{"formula": "Na4H4TeS3", "sg": "Cm, no. 8", "xc": "DFT-HSE06", "average distance from the Na site to the atoms in its nearest-neighbour shell [angstrom]": 2.869}